{"formula": "tetragonal Ca₂Rh₃AlSi₄", "sg": "No. 115", "xc": "r2SCAN meta-GGA", "average atomic basin volume of calcium from Bader analysis [Å3]": 12.8, "average atomic basin volume of rhodium from Bader analysis [Å3]": 22.4, "average atomic basin volume of aluminum from Bader analysis [Å3]": 7.3, "average atomic basin volume of silicon from Bader analysis [Å3]": 17.3}
{"formula": "monoclinic CuMnInSe₃", "sg": "No. 8", "xc": "r²SCAN+rVV10", "average atomic basin volume of copper from Bader analysis [Å3]": 15.4, "average atomic basin volume of manganese from Bader analysis [Å3]": 15.3, "average atomic basin volume of indium from Bader analysis [Å3]": 20.9, "average atomic basin volume of selenium from Bader analysis [Å3]": 31.5}
{"formula": "monoclinic Y₆P₂NS₃", "sg": "No. 12", "xc": "r2SCAN meta-GGA", "average atomic basin volume of yttrium from Bader analysis [Å3]": 14.9, "average atomic basin volume of phosphorus from Bader analysis [Å3]": 28.8, "average atomic basin volume of nitrogen from Bader analysis [Å3]": 18.9, "average atomic basin volume of sulfur from Bader analysis [Å3]": 27.6}
{"formula": "monoclinic GaAl₂N₃", "sg": "No. 8", "xc": "r2SCAN meta-GGA", "average atomic basin volume of gallium from Bader analysis [Å3]": 9.0, "average atomic basin volume of aluminum from Bader analysis [Å3]": 3.8, "average atomic basin volume of nitrogen from Bader analysis [Å3]": 15.9}
{"formula": "NbPd5Zn", "sg": "P4/mmm", "xc": "r2SCAN meta-GGA", "average atomic basin volume of niobium from Bader analysis [Å3]": 12.7, "average atomic basin volume of palladium from Bader analysis [Å3]": 17.0, "average atomic basin volume of zinc from Bader analysis [Å3]": 11.6}
{"formula": "Ba4Ru3O10", "sg": "I4/mmm", "xc": "r2SCAN meta-GGA", "average atomic basin volume of barium from Bader analysis [Å3]": 21.6, "average atomic basin volume of ruthenium from Bader analysis [Å3]": 10.5, "average atomic basin volume of oxygen from Bader analysis [Å3]": 11.9}
{"formula": "Pr10C4Br15", "sg": "P-1", "xc": "r²SCAN+rVV10", "average atomic basin volume of praseodymium from Bader analysis [Å3]": 21.4, "average atomic basin volume of carbon from Bader analysis [Å3]": 15.5, "average atomic basin volume of bromine from Bader analysis [Å3]": 38.3}
{"formula": "monoclinic Sr₄Pd₂Al₃", "sg": "No. 12", "xc": "r2SCAN meta-GGA", "average atomic basin volume of strontium from Bader analysis [Å3]": 25.8, "average atomic basin volume of palladium from Bader analysis [Å3]": 34.7, "average atomic basin volume of aluminum from Bader analysis [Å3]": 27.8}
{"formula": "tetragonal Ti₂CrIr₂CuAl₂", "sg": "No. 115", "xc": "r2SCAN meta-GGA", "average atomic basin volume of titanium from Bader analysis [Å3]": 9.2, "average atomic basin volume of chromium from Bader analysis [Å3]": 12.9, "average atomic basin volume of iridium from Bader analysis [Å3]": 27.1, "average atomic basin volume of copper from Bader analysis [Å3]": 13.8, "average atomic basin volume of aluminum from Bader analysis [Å3]": 6.3}
{"formula": "monoclinic K₂ZnPt₂O₆", "sg": "No. 12", "xc": "r2SCAN meta-GGA", "average atomic basin volume of potassium from Bader analysis [Å3]": 18.1, "average atomic basin volume of zinc from Bader analysis [Å3]": 9.2, "average atomic basin volume of platinum from Bader analysis [Å3]": 13.3, "average atomic basin volume of oxygen from Bader analysis [Å3]": 12.9}
{"formula": "Mg2PtSn2", "sg": "P-1", "xc": "r2SCAN meta-GGA", "average atomic basin volume of magnesium from Bader analysis [Å3]": 7.1, "average atomic basin volume of platinum from Bader analysis [Å3]": 33.1, "average atomic basin volume of tin from Bader analysis [Å3]": 31.3}
{"formula": "AgTaWO6", "sg": "P-31c", "xc": "r2SCAN meta-GGA", "average atomic basin volume of silver from Bader analysis [Å3]": 18.3, "average atomic basin volume of tantalum from Bader analysis [Å3]": 9.2, "average atomic basin volume of tungsten from Bader analysis [Å3]": 8.7, "average atomic basin volume of oxygen from Bader analysis [Å3]": 13.8}